Simulation summary

| Crystal | Symmetry | Theory | g(E$_F$) [per eV per atom] |
|---|---|---|---|
| Zr$_6$VRh$_5$ | #71 | r2SCAN | 0.80 |
| Zr3NiRhPdAl3 | P-6 | r2SCAN | 0.38 |